Computed values

When RbLuTe<sub>2</sub> [R-3m, rhombohedral] (lattice parameters set to CsLuTe<sub>2</sub> values) is calculated with r2SCAN, the lowest Γ-point phonon frequency excluding acoustic modes (imaginary reported as negative) is 50.68 cm-1, the mean electronic dielectric constant ε<sub>∞</sub> is 5.645, the zero-frequency electronic refractive index (directional average) is 2.376 and the extraordinary minus ordinary refractive index is -0.330.

When ReVS3Te [P3m1, #156] is calculated with rVV10, the lowest Γ-point phonon frequency excluding acoustic modes (imaginary reported as negative) is 22.21 cm-1.

We ran r2SCAN on Cu3Ti-type Cu<sub>3</sub>Sn (-0.8% isotropic strain within the (001) plane) and found that its lowest Γ-point phonon frequency excluding acoustic modes (imaginary reported as negative) is 89.76 cm-1.

We ran optPBE-vdW on Zn2SiGeSe6 [R3] (+1.5% uniaxial strain along [0001]) and found that its lowest Γ-point phonon frequency excluding acoustic modes (imaginary reported as negative) is 59.27 cm-1.

We ran r2SCAN on Al<sub>7</sub>PAs<sub>4</sub>Sb<sub>2</sub> [R3m, rhombohedral] and found that its lowest Γ-point phonon frequency excluding acoustic modes (imaginary reported as negative) is 36.89 cm-1, its Tr(κ<sub>L</sub>)/3 at 300 K is 35.80 W/mK, its in-plane (⊥ c) lattice thermal conductivity at 300 K is 43.16 W/mK and its mean phonon thermal conductivity κ<sub>ph</sub> at 300 K, excluding phonon-isotope scattering is 36.19 W/mK.

When La<sub>4</sub>Mg<sub>3</sub>Ga [R-3m, rhombohedral] is calculated with HISS, the lowest Γ-point phonon frequency excluding acoustic modes (imaginary reported as negative) is 61.50 cm-1.

We ran HISS on TiW<sub>3</sub> [P4/mmm, tetragonal] and found that its lowest Γ-point phonon frequency excluding acoustic modes (imaginary reported as negative) is 151.7 cm-1.

When MgGa<sub>2</sub>SiO<sub>6</sub> [R3, rhombohedral] is calculated with PBEsol, the lowest Γ-point phonon frequency excluding acoustic modes (imaginary reported as negative) is 183.3 cm-1, the mean electronic dielectric constant ε<sub>∞</sub> is 3.844, the zero-frequency electronic refractive index (directional average) is 1.961 and the extraordinary minus ordinary refractive index is -0.027.

When VSb<sub>2</sub> [I4/mcm, tetragonal] (-1% isotropic strain within the (110) plane) is calculated with PET-OMat-S (machine-learned potential), the lowest Γ-point phonon frequency excluding acoustic modes (imaginary reported as negative) is 102.7 cm-1.

We ran PBEsol on MoAs<sub>2</sub> [Fd-3m, cubic] and found that its lowest Γ-point phonon frequency excluding acoustic modes (imaginary reported as negative) is 43.05 cm-1.

When BaSrPdAg [F-43m, cubic] is calculated with WC, the lowest Γ-point phonon frequency excluding acoustic modes (imaginary reported as negative) is 68.43 cm-1.

We ran PBEsol on Hf<sub>2</sub>ZrInC [P4/mmm, tetragonal] and found that its lowest Γ-point phonon frequency excluding acoustic modes (imaginary reported as negative) is 122.8 cm-1.

We ran PET-OMAD-S (machine-learned potential) on In2Ga2NSb3 [P3m1] and found that its lowest Γ-point phonon frequency excluding acoustic modes (imaginary reported as negative) is 24.38 cm-1.

We ran PBEsol on Mg6TiO8 [Fm-3m] and found that its lowest Γ-point phonon frequency excluding acoustic modes (imaginary reported as negative) is 189.9 cm-1, its mean electronic dielectric constant ε<sub>∞</sub> is 3.575, its Tr(κ<sub>L</sub>)/3 at 300 K is 11.84 W/mK, its mean phonon thermal conductivity κ<sub>ph</sub> at 300 K, excluding phonon-isotope scattering is 12.07 W/mK, its zero-frequency electronic refractive index (directional average) is 1.891 and its extraordinary minus ordinary refractive index is 0.000.

We ran r2SCAN on delta-WC (+1.5% isotropic strain within the (11-20) plane) and found that its lowest Γ-point phonon frequency excluding acoustic modes (imaginary reported as negative) is 525.3 cm-1.

When ScAgS<sub>2</sub> [P-42<sub>1</sub>m, tetragonal] is calculated with PBEsol, the lowest Γ-point phonon frequency excluding acoustic modes (imaginary reported as negative) is 52.83 cm-1.